According to r²SCAN+D3(BJ), Tl3Ga3SeS2Te3 (P1) (under an applied pressure of 2 GPa) has a softest optical mode frequency at q = 0 (negative if unstable) of 33.71 cm^-1.